Ti-for-Ni substitution at the (011) twin interface in MnP-type NiSi, area per solute atom of 0.66 nm²
functional: DFT (PBEsol)
remark: not checked against measurements
E_seg at the most stable segregation site, relative to a substitutional site in bulk NiSi (negative if bound): -0.33 eV